Calculated properties

According to HSE06, the point defect Pd_Mo⁰ in MoPd₅ (#65) (36-atom cell, Mo-rich) (remark: doubtful: it includes the strain energy of another functional's geometry) has a ΔEf of -0.27 eV.

According to optB86b-vdW, Mo₃Ta₂ (#139) has a DOS within ~0.4 eV of EF of 0.562 states/eV per atom.

According to LDA, Be₂Ge₄MgN₈Zn (#6) (remark: doubtful: it includes the strain energy of another functional's geometry) has an enthalpy of mixing ΔH_mix from the Ama2 end members BeZnGe₂N₄ and BeMgGe₂N₄ of 0.441 meV atom⁻¹.

At the PBEsol level, the point defect P_O (next to 1 Te) in gamma-tellurium dioxide (12.5% P) (remark: doubtful: it relaxed to a cell whose proportions differ from the given one's by over 8%) shows a net μ_spin per cell of 1 μB and a maximum site-projected spin moment of 0.481 μB.

At the rev-vdW-DF2 level, the point defect Pt_Mg⁰ in MgPdPtTi (#216) (32-atom cell, from the pure elements) (remark: doubtful: it includes the strain energy of another functional's geometry) shows a ΔEf of 0.32 eV.

At the r2SCAN+SOC level, the point defect Ca_Pt⁰ (site 1 of 3) in Al₃Ca₂Pt₄Si (#115) (30-atom cell) shows a DOS within ~0.4 eV of EF of 0.437 states/eV per atom.

According to r²SCAN, NiTi₂W (#65) has a mean nearest-neighbour (NN) spacing of 2.664 Å and a mean interatomic distance between nickel and its 8 nearest neighbouring atoms of 2.658 Å.

According to vdW-DF2, BaIr₄La₈ (#12) has a calculated energy gap of 0.00 eV.